First-principles data

## S2Se2VW (P-3m1, #164)
r2SCAN+D3(BJ) results
ρ_calc: 6.664 g/cc
mean NN distance: 2.421 angstrom
unit-cell parameter a: 3.238 angstrom
length of lattice vector c: 25.07 angstrom
average V-site bond length (6 nearest neighbors): 2.417 angstrom

## Cs2AgAuS2 (Pmma)
PBEsol results
ρ_calc: 6.261 g/cc
mean NN distance: 2.848 angstrom

## Ga5Al3As8 (R3m)
r2SCAN results
ρ_calc: 4.681 g/cc
mean NN distance: 2.455 angstrom
unit-cell parameter a: 4.012 angstrom
length of lattice vector c: 78.57 angstrom
average As-site bond length (4 nearest neighbors): 2.456 angstrom

## AgPt3Cu2Al3 (Pmm2)
r2SCAN results
ρ_calc: 10.01 g/cc
mean NN distance: 2.446 angstrom
unit-cell parameter a: 4.090 angstrom
b lattice parameter: 4.096 angstrom
length of lattice vector c: 8.920 angstrom
average Ag-site bond length (10 nearest neighbors): 2.739 angstrom

## Pt4S7Se3Zr (P3m1, #156)
r2SCAN+rVV10 results
ρ_calc: 7.345 g/cc
mean NN distance: 2.455 angstrom
unit-cell parameter a: 3.620 angstrom
length of lattice vector c: 26.56 angstrom
average Zr-site bond length (6 nearest neighbors): 2.609 angstrom

## C4V4Zr (I4/m, #87)
r2SCAN results
ρ_calc: 5.891 g/cc
mean NN distance: 1.995 angstrom
unit-cell parameter a: 6.865 angstrom
length of lattice vector c: 4.104 angstrom
average V-site bond length (5 nearest neighbors): 2.071 angstrom

## Co2Ni5Ru2 (C2/m, #12)
PBEsol results
ρ_calc: 10.23 g/cc
mean NN distance: 2.471 angstrom
unit-cell parameter a: 10.62 angstrom
b lattice parameter: 3.529 angstrom
length of lattice vector c: 5.609 angstrom
cell angle beta (conventional cell): 108.8 degrees

## As2Li3Sc (P-3m1, #164)
r2SCAN results
ρ_calc: 3.740 g/cc
mean NN distance: 2.557 angstrom
unit-cell parameter a: 4.126 angstrom
length of lattice vector c: 6.494 angstrom
average Sc-site bond length (14 nearest neighbors): 3.082 angstrom

## Ag2CdS2Se2Sn (Ama2, #40)
r2SCAN results
ρ_calc: 5.216 g/cc
mean NN distance: 2.512 angstrom
unit-cell parameter a: 8.482 angstrom
b lattice parameter: 8.327 angstrom
length of lattice vector c: 12.06 angstrom

## AgBaHfNaS4 (I-4, #82)
PBEsol results
ρ_calc: 4.802 g/cc
mean NN distance: 2.554 angstrom
unit-cell parameter a: 7.001 angstrom
length of lattice vector c: 8.113 angstrom
average Hf-site bond length (4 nearest neighbors): 2.383 angstrom

## GaS8V4 (F-43m, #216), +0.75% (001) biaxial strain
r2SCAN results
ρ_calc: 3.901 g/cc
mean NN distance: 2.270 angstrom
min. Ga–1NN distance: 2.280 angstrom
maximum first-shell Ga–neighbour separation r_max: 2.280 angstrom
strain perpendicular to the (001) plane: -0.618 %

## GaYZn2 (Cmcm, #63)
r2SCAN results
ρ_calc: 6.616 g/cc
mean NN distance: 2.668 angstrom
unit-cell parameter a: 4.348 angstrom
b lattice parameter: 10.19 angstrom
length of lattice vector c: 6.560 angstrom
average Ga-site bond length (11 nearest neighbors): 2.910 angstrom

## CNZr4 (I-4m2, #119)
r2SCAN results
ρ_calc: 6.383 g/cc
mean NN distance: 2.269 angstrom
unit-cell parameter a: 4.578 angstrom
length of lattice vector c: 9.704 angstrom
average Zr-site bond length (3 nearest neighbors): 2.286 angstrom

## MgSc2Se6Si (R-3, #148)
HSE06 results
ρ_calc: 4.515 g/cc
mean NN distance: 2.544 angstrom
unit-cell parameter a: 6.666 angstrom
length of lattice vector c: 17.66 angstrom
first-shell ⟨d⟩ at the Se site: 2.476 angstrom

## BrGaN (C2/m, #12)
rVV10 results
ρ_calc: 2.998 g/cc
mean NN distance: 2.286 angstrom
unit-cell parameter a: 6.213 angstrom
b lattice parameter: 6.186 angstrom
length of lattice vector c: 9.515 angstrom
cell angle beta (conventional cell): 97.49 degrees

## Fe4Pd3Pt (I4/mmm, #139), antiferromagnetic order between adjacent (100) planes
PBEsol results
ρ_calc: 11.59 g/cc
mean NN distance: 2.614 angstrom

## Pt2Ga (P63/mmc)
r2SCAN results
ρ_calc: 16.96 g/cc
mean NN distance: 2.592 angstrom
unit-cell parameter a: 4.305 angstrom
length of lattice vector c: 5.609 angstrom
average Ga-site bond length (11 nearest neighbors): 2.745 angstrom

## CTa2Zn2 (R-3m, #166)
r2SCAN results
ρ_calc: 11.52 g/cc
mean NN distance: 2.393 angstrom
unit-cell parameter a: 3.030 angstrom
average Zn-site bond length (13 nearest neighbors): 2.959 angstrom

## Cd2LaSi2Sr (Pmma, #51)
r2SCAN results
ρ_calc: 5.454 g/cc
mean NN distance: 2.849 angstrom
unit-cell parameter a: 8.836 angstrom
b lattice parameter: 4.492 angstrom
length of lattice vector c: 7.786 angstrom
average Cd-site bond length (3 nearest neighbors): 2.595 angstrom

## O9Pb3TaZr2 (P-3m1, #164)
r2SCAN results
ρ_calc: 8.868 g/cc
mean NN distance: 2.199 angstrom
unit-cell parameter a: 5.841 angstrom
length of lattice vector c: 7.155 angstrom
average Zr-site bond length (6 nearest neighbors): 2.099 angstrom

## HfO6Zr (Pm, #6)
r2SCAN+D3(BJ) results
ρ_calc: 6.700 g/cc
mean NN distance: 1.825 angstrom
unit-cell parameter a: 4.014 angstrom
b lattice parameter: 3.245 angstrom
length of lattice vector c: 7.018 angstrom
cell angle beta (conventional cell): 97.42 degrees

## InSbTe3 (Cmm2, #35)
r2SCAN+D3(BJ) results
ρ_calc: 6.331 g/cc
mean NN distance: 2.954 angstrom
unit-cell parameter a: 4.239 angstrom
b lattice parameter: 21.11 angstrom
length of lattice vector c: 7.259 angstrom

## AsGaIn3P3 (Pm, #6)
PBEsol results
ρ_calc: 4.891 g/cc
mean NN distance: 2.469 angstrom
unit-cell parameter a: 7.134 angstrom
b lattice parameter: 4.109 angstrom
length of lattice vector c: 7.151 angstrom
cell angle beta (conventional cell): 109.5 degrees

## RuBiO3 (Pm-3m)
r2SCAN results
ρ_calc: 9.659 g/cc
mean NN distance: 2.138 angstrom
unit-cell parameter a: 3.948 angstrom
average Ru-site bond length (6 nearest neighbors): 1.974 angstrom

## Lu4Se3Si (I4/mmm, #139)
PBEsol results
ρ_calc: 9.232 g/cc
mean NN distance: 2.751 angstrom
unit-cell parameter a: 5.564 angstrom
length of lattice vector c: 11.21 angstrom
average Lu-site bond length (6 nearest neighbors): 2.790 angstrom

## ScAgNiGa (P63mc)
r2SCAN results
ρ_calc: 7.142 g/cc
mean NN distance: 2.596 angstrom
unit-cell parameter a: 4.214 angstrom
length of lattice vector c: 8.506 angstrom
average Ag-site bond length (11 nearest neighbors): 2.785 angstrom

## Cu2SnBi (P-3m1), P-3m1 order with 25% unlike pairs
r2SCAN results
ρ_calc: 9.434 g/cc
mean NN distance: 2.649 angstrom
unit-cell parameter a: 4.247 angstrom
length of lattice vector c: 20.50 angstrom

## C6H18F2N2Pd (C2/m, #12)
r2SCAN+rVV10 results
ρ_calc: 2.006 g/cc
mean NN distance: 1.172 angstrom
unit-cell parameter a: 8.199 angstrom
length of lattice vector c: 7.280 angstrom
cell angle beta (conventional cell): 95.36 degrees

## Pt2YZr (P4/mmm, #123)
r2SCAN results
ρ_calc: 11.75 g/cc
mean NN distance: 2.902 angstrom
unit-cell parameter a: 3.376 angstrom
length of lattice vector c: 7.068 angstrom
average Zr-site bond length (8 nearest neighbors): 2.828 angstrom

## Br3In2Na (Immm, #71)
HSE06 results
ρ_calc: 4.007 g/cc
mean NN distance: 3.123 angstrom
unit-cell parameter a: 4.436 angstrom
b lattice parameter: 6.482 angstrom
length of lattice vector c: 14.19 angstrom
average Br-site bond length (6 nearest neighbors): 3.250 angstrom

## Ag2CuInS4 (Fmm2, #42)
r2SCAN results
ρ_calc: 4.948 g/cc
mean NN distance: 2.345 angstrom

## MnFe3C4 (Pmm2)
PBEsol results
ρ_calc: 7.471 g/cc
mean NN distance: 1.899 angstrom
unit-cell parameter a: 2.693 angstrom
b lattice parameter: 3.375 angstrom
length of lattice vector c: 6.615 angstrom
average C-site bond length (2 nearest neighbors): 1.924 angstrom